Relaxed structures from a DFT study of the aqueous oxidation of the Ge-Te bond of GeH2(OH)-TeGeH3 (a cluster model of GeTe) by H2O2; 3 further explicit waters, multistep oxidation

They can include metastable forms and fragments. Learned potentials proposed many of the starting structures.

An intermediate (2 Ge, 14 H, 6 O and 1 Te atoms, singlet), relaxed in B3LYP-D4 in a continuum of water:
23
pbc="F F F"
O 1.151 -0.236 1.123
Ge 1.873 -0.738 -0.512
Te 1.059 -3.477 0.057
Ge -1.352 -3.019 -0.684
O 2.26 1.154 -0.879
O 3.207 1.713 0.065
O 0.182 2.798 -0.887
O -2.953 0.345 0.508
O -0.705 1.499 1.108
H 0.892 -1.037 1.612
H 3.345 -1.155 -0.446
H 0.946 -0.713 -1.734
H -2.025 -4.3 -1.223
H -1.36 -1.942 -1.792
H -2.223 -2.494 0.487
H 1.008 2.235 -0.961
H 2.654 1.903 0.846
H -0.427 2.101 0.315
H 0.488 3.694 -0.678
H -2.826 -0.619 0.457
H -3.631 0.472 1.192
H 0.026 0.765 1.147
H -1.588 1.049 0.88
